Calculated properties

When SrY₂PtO₆ [P2₁/c] is calculated with DFT-r2SCAN, the mean Bader basin volume (Sr) is 16.4 Å³, the mean Bader basin volume (Y) is 13.1 Å³, the mean Bader basin volume (Pt) is 12.8 Å³ and the mean Bader basin volume (O) is 13.7 Å³.
When Fr₂LiLaI₆ [Fm-3m] is calculated with DFT-HSE06, the computed least direct gap is 4.07 eV, the computed band gap with spin-orbit coupling is 3.82 eV and the computed least direct gap with spin-orbit coupling is 3.82 eV.
We ran r2SCAN+rVV10 on Cs₃Na₂InI₆ [C2/m] and found that its quadrupole coupling size (In) is 32.0 MHz and its highest NQR line (In) is 5.30 MHz.
When C8H4Cu3N7 [C2/c] is calculated with r2SCAN+rVV10, the mean Bader basin volume (Cu) is 12.7 Å³, the mean Bader basin volume (C) is 9.8 Å³, the mean Bader basin volume (N) is 13.6 Å³ and the mean Bader basin volume (H) is 5.3 Å³.